{"compound": "RuCoPdSi6", "space_group": "I4mm", "method": "MACE-MPA-0 (machine-learned potential)", "cell volume per atom [Å3/atom]": 14.6}